DFT results

| crystal | symmetry | method | remark | result | experiment |
|---|---|---|---|---|---|
| ordered In0.6Ga0.4 | C2/m | MACE-MPA-0 (machine-learned potential) | doubtful | Voigt–Reuss–Hill shear modulus 4.11 GPa; Hill Young's modulus E_H 11.92 GPa; ν_H 0.451; polycrystalline P-wave velocity 2.615 km s⁻¹; speed of sound (shear waves, polycrystal) 0.783 km s⁻¹; Debye temperature from elastic wave velocities 92.13 K | - |
| NiAs-type MgTe | - | DFT-PBEsol | - | Voigt–Reuss–Hill shear modulus 23.42 GPa; Hill Young's modulus E_H 60.82 GPa; energy difference ΔE with respect to the wurtzite phase -18.29 meV per atom | - |
| hcp Pd | P63/mmc | PET-MAD-S 1.6 (machine-learned potential) | - | Voigt–Reuss–Hill shear modulus 38.33 GPa; Hill Young's modulus E_H 106.9 GPa; elastic stiffness c11 225.7 GPa; elastic stiffness c12 163.2 GPa; elastic stiffness c13 122.8 GPa; elastic stiffness c33 253.0 GPa | Pd (Fm-3m): Young's modulus = 117 GPa (cold worked); Pd (fcc, Fm-3m): shear modulus = 46.1 GPa |
| PbMg4S5 | I4/mmm | PET-MAD-S 1.6 (machine-learned potential) | - | Voigt–Reuss–Hill shear modulus 43.67 GPa; Hill Young's modulus E_H 109.0 GPa; elastic stiffness c11 124.9 GPa; elastic stiffness c12 49.10 GPa; elastic stiffness c13 39.59 GPa; elastic stiffness c33 141.5 GPa | - |